Calculated properties

Formula; Space group; Theory; Result
LiZrPtAl; F-43m; r2SCAN meta-GGA; "mean Bader effective charge QB of Li 0.83 e; mean Bader effective charge QB of Zr 1.55 e; mean Bader effective charge QB of Pt -3.55 e; mean Bader effective charge QB of Al 1.17 e"
Sr2Rh4ZnGe3; P-4m2; r2SCAN meta-GGA; "mean Bader effective charge QB of Sr 1.39 e; mean Bader effective charge QB of Rh -0.77 e; mean Bader effective charge QB of Zn 0.26 e; mean Bader effective charge QB of Ge 0.01 e"
O15Pb4SSi3Zn2; P21, #4; r2SCAN meta-GGA; "mean Bader effective charge QB of Pb 1.50 e; mean Bader effective charge QB of Zn 1.36 e; mean Bader effective charge QB of Si 3.31 e; mean Bader effective charge QB of S 4.04 e; mean Bader effective charge QB of O -1.51 e"
Br6CeLiPb; P-31c, #163; r2SCAN+U; "mean Bader effective charge QB of Li 0.92 e; mean Bader effective charge QB of Pb 1.26 e; mean Bader effective charge QB of Ce 2.00 e; mean Bader effective charge QB of Br -0.70 e"
Mo2W; Cmcm, #63; r2SCAN meta-GGA; "mean Bader effective charge QB of W -0.10 e; mean Bader effective charge QB of Mo 0.05 e"
C6H5FeO5S; C2/c, #15; r2SCAN+rVV10; "mean Bader effective charge QB of Fe 0.79 e; mean Bader effective charge QB of H 0.09 e; mean Bader effective charge QB of C 0.83 e; mean Bader effective charge QB of O -1.19 e; mean Bader effective charge QB of S -0.24 e"
AlCTa2 MAX phase; P63/mmc, #194; r2SCAN meta-GGA; "mean Bader effective charge QB of Ta 1.03 e; mean Bader effective charge QB of Al -0.09 e; mean Bader effective charge QB of C -1.97 e"
CoGa4; R-3m, #166; r2SCAN meta-GGA; "mean Bader effective charge QB of Co -0.60 e; mean Bader effective charge QB of Ga 0.15 e"
AlInLaY; F-43m, #216; r2SCAN meta-GGA; "mean Bader effective charge QB of La 1.09 e; mean Bader effective charge QB of Y 1.43 e; mean Bader effective charge QB of In -1.28 e; mean Bader effective charge QB of Al -1.23 e"
Ca2MnO6Pu; R-3, #148; r2SCAN+U; "mean Bader effective charge QB of Ca 1.60 e; mean Bader effective charge QB of Mn 2.01 e; mean Bader effective charge QB of Pu 2.38 e; mean Bader effective charge QB of O -1.26 e"
C11H11ClFeSi; Cc, #9; r2SCAN+rVV10; "mean Bader effective charge QB of Fe 0.83 e; mean Bader effective charge QB of Si 2.94 e; mean Bader effective charge QB of C -0.35 e; mean Bader effective charge QB of H 0.08 e; mean Bader effective charge QB of Cl -0.79 e"
GaIn8Sn5; I-4, #82; r2SCAN meta-GGA; "mean Bader effective charge QB of In 0.12 e; mean Bader effective charge QB of Ga -0.18 e; mean Bader effective charge QB of Sn -0.16 e"